W on Al's site in wurtzite AlN in P63mc (charge +1, spin 1, about C3v symmetry, nucleus: Al with 4 N at 1.87 to 1.90 Å, 3.19 Å from the atom with the most spin, mean of 6 alike) was studied in PBEsol on HSE06 geometries, where its ²⁷Al CQ equals 3.75 MHz and its Voronoi atomic spin population ρ equals 0.013 electrons.